Simulation summary

At the HSE06+rVV10 on r2SCAN+rVV10 geometries level, lone niobium atom on a free-standing one-layer 1H-MoSe2 membrane with a small pore of two neighbouring missing Se columns (remark: the same calculation in r2SCAN+rVV10 missed its lab check) shows a binding energy at the most stable site, relative to the free atom (positive = bound) of 6.80 eV, a ΔE_TS for atom permeation, referenced to the gas-phase atom of -5.92 eV, a ΔE at the most stable site, relative to an adatom on the defect-free sheet of -4.53 eV and a saddle-point energy for permeation through the sheet, relative to an adatom on the pristine sheet of -3.65 eV.

According to RPBE on r2SCAN+rVV10 geometries, single K atom on freestanding 1H-MoS2 monolayer with two adjacent S vacancies in the top S layer (remark: the same calculation in r2SCAN+rVV10 missed its lab check) has a binding energy at the most stable site, relative to the free atom (positive = bound) of 2.34 eV, a ΔE_TS for atom permeation, referenced to the gas-phase atom of 7.23 eV, a ΔE at the most stable site, relative to an adatom on the defect-free sheet of -1.12 eV and a saddle-point energy for permeation through the sheet, relative to an adatom on the pristine sheet of 8.45 eV.

According to RPBE on rescaled r2SCAN geometries, interstitial B paired with Ru substituting for Cu in copper (Fm-3m) (108-site supercell) (remark: not checked against measurements; the lone B has another site of nearly the same energy) has a binding energy E_b in the most energetically favorable arrangement identified (positive values indicate attraction) of 0.907 eV.

According to HSE06+rVV10 on r2SCAN+rVV10 geometries, Y (single atom) / free-standing pristine 1L 1T-PtS2 (remark: the same calculation in r2SCAN+rVV10 missed its lab check) has a binding energy at the most stable site, relative to the free atom (positive = bound) of 6.25 eV and a ΔE_TS for atom permeation, referenced to the gas-phase atom of -3.15 eV.